1. zircon-type LuVO$_4$ (I4$_1$/amd), $\mathrm{Cd_{V}}$ defect, substitution level 1/6: r2SCAN meta-GGA a-axis lattice constant 7.066 Å, lattice parameter c 6.296 Å, doped-site bond distance d$_{avg}$, averaged over the 4 nearest neighbours 2.016 Å, volume change per atom 2.768 %
2. TiVSn (I4/mmm): DFT (PBEsol) min. optical phonon freq. at Γ (imag. as negative) 88.73 cm^-1